First-principles data

With hybrid DFT (HSE06), we obtain for the (110) face of InRu3Nb2 in P4/mmm (4.5 Å thick layer) an average DOS within approximately ±0.2 eV of the Fermi level of 0.633 states/eV per atom. With r2SCAN0, we obtain for CaSr3Ge2S8 in C2 a calculated band-gap energy of 4.23 eV. Calculations on Al2Ga2P3As in Pm with r2SCAN0 yield a calculated width of the largest electronic gap close to E_F of 3.029 eV and a calculated energy gap between occupied and unoccupied states of 3.029 eV. With hybrid DFT (HSE06), we obtain for the (100) face of ZnTa2Ti2 in Fmmm (6.9 Å thick layer) an E_vac − E_F of 3.94 eV. With PET-OMat-S (machine-learned potential), we obtain for the (101) face of AlBaGeF in P4/nmm (11.6 Å thick layer) a surface energy σ of 0.57 J/m². With r2SCAN+SOC, we obtain for an In dopant on a Bi site (In(Bi)) in BiNiLa in P63/mmc (1 in every 12 substituted) an average DOS within approximately ±0.4 eV of the Fermi level of 0.565 states/eV per atom. With DFT (r2SCAN), we obtain for the (100) face of Pb2Pt in I4/mcm (10.5 Å thick layer) a ⟨d_NN⟩ of 2.820 angstrom, a slab thickness between the outermost nuclei of 9.402 angstrom and a shortest interatomic distance d_min of 2.748 angstrom. With r2SCAN+D3(BJ), we obtain for neutral Mg on the Sn site (Mg(Sn)) in SnLaMg in P63/mmc (36-site supercell, all Δμ = 0 relative to the elemental phases) an E_f of 1.90 eV. With hybrid DFT (HSE06), we obtain for a Ge dopant on a Sb site (Ge(Sb)) in Al2In2As3Sb in P3m1 (1 in every 4 substituted) an energy of substitution of 1.16 eV. Calculations on the (11-20) surface of Al4PAsSb2 in P3m1 (6.2 Å film) with hybrid DFT (HSE06) yield an E_vac − E_CBM of 4.30 eV. With DFT (r2SCAN), we obtain for a neutral missing Sr atom (V(Sr)) (7-fold site) in Ga3Sr2 in Cmcm (50 atoms per supercell) an average DOS within approximately ±0.4 eV of the Fermi level of 0.562 states/eV per atom. With HISS+SOC, we obtain for the (010) surface of BaPt2GeBi in P21/m (4.7 Å film) an E_vac − E_F of 2.85 eV. Calculations on a Mo dopant on a Zr site (Mo(Zr)) in Ru3ZrC in Pm-3m (1 in every 8 substituted) with DFT (r2SCAN) yield a lattice constant a of 4.064 angstrom, a mean dopant–neighbour distance over the 12 closest atoms of 2.795 angstrom and a relative variation of the volume per atom of -0.606 %. Calculations on Au substituting for Ag in KAgF6 in R-3m (1 in 4) with DSH yield a calculated width of the largest electronic gap close to E_F of 5.657 eV and a calculated energy gap between occupied and unoccupied states of 5.657 eV. With DFT (LDA), we obtain for the (100) face of Sn2Au3Pd2 in C2/m (4.6 Å thick layer) (remark: doubtful: it includes the strain energy of another functional's geometry) a surface energy σ of 1.48 J/m². With MACE-MPA-0 (machine-learned potential), we obtain for the (11-20) face of ZnCdMg2O4 in P3m1 (8.3 Å thick layer) a surface energy σ of 0.96 J/m². With hybrid DFT (HSE06), we obtain for a Mo dopant on a Bi site (Mo(Bi)) in anti-ThCr2Si2-type BiLa2O2 (1 in every 5 substituted) an energy of substitution of 3.99 eV. Calculations on the (010) face of Cu2NiRh in C2/m (6.4 Å thick layer) with hybrid DFT (HSE06) yield an average DOS within approximately ±0.2 eV of the Fermi level of 0.265 states/eV per atom, a spin polarization near the Fermi level of -5.62 % and a largest local magnetic moment (spin contribution) of 1.193 μB. Calculations on a Hf dopant on a Ba site (Hf(Ba)) in Ti2LaBaO6 in P4/mmm (1 in every 4 substituted) with hybrid DFT (HSE06) yield an average DOS within approximately ±0.4 eV of the Fermi level of 0.306 states/eV per atom. Calculations on a Ta dopant on a Cd site (Ta(Cd)) in CdCu2SiSe4 in Pmn21 (1 in every 4 substituted) with hybrid DFT (HSE06) yield an energy of substitution of 3.02 eV. With r2SCAN+SOC, we obtain for Ir6VNb in P-6m2 a formation energy per atom of -0.59 eV/atom. Calculations on Ga2AgAu2Sc in P-3m1 with r2SCAN+SOC (remark: doubtful: it includes the strain energy of another functional's geometry) yield a formation energy per atom of -0.49 eV/atom. Calculations on GaIr2Ti in I4/mmm with DFT (r2SCAN) yield an average DOS within approximately ±0.2 eV of the Fermi level of 0.238 states/eV per atom and an average Fermi velocity of 7.697 10⁵ m/s. With HISS+SOC, we obtain for the (100) face of BiSnAu2 in Pmmn (4.4 Å thick layer) an E_vac − E_F of 4.36 eV. Calculations on a neutral missing Ir atom (V(Ir)) (site 2 of 3) in GaIr4La2Si3 in P-4m2 (30 atoms per supercell) with DFT (r2SCAN) yield a mean outward relaxation of the nearest neighbours around the defect of -0.040 angstrom and a largest displacement magnitude among host-lattice atoms of 0.129 angstrom. With DFT (r2SCAN), we obtain for a neutral missing Ta atom (V(Ta)) in Ru4TaTi3 in P4/mmm (32 atoms per supercell) an average DOS within approximately ±0.4 eV of the Fermi level of 0.258 states/eV per atom. Calculations on NbSb13Te21 in R3 with r2SCAN+rVV10 yield a calculated energy gap between occupied and unoccupied states of 0.000 eV. With DFT-PBEsol, we obtain for the (11-20) surface of BaRuPtO6 in P312 (10.5 Å film) a surface energy σ of 0.88 J/m². Calculations on the (110) face of Mn5MoV4 in P4/mmm (4.0 Å thick layer) with DFT-PBEsol yield a calculated band-gap energy of 0.00 eV. Calculations on a Zr dopant on a Hf site (Zr(Hf)) (site 1 of 2) in Hf4C2SbAs in P-6m2 (1 in every 16 substituted) with DFT (r2SCAN) yield an energy of substitution of -0.08 eV. With hybrid DFT (HSE06), we obtain for a P dopant on an As site (P(As)) (site 1 of 6) in Ga3In5As8 in Pmm2 (1 in every 16 substituted) (remark: doubtful: it includes the strain energy of another functional's geometry) an energy of substitution of 0.03 eV. Calculations on a neutral missing Zn atom (V(Zn)) (next to 3 S and 1 Te) in Zn4Mg2S5Te in P3 (36-site supercell, all Δμ = 0 relative to the elemental phases) with SevenNet-0 (machine-learned potential) yield an E_f of 2.23 eV.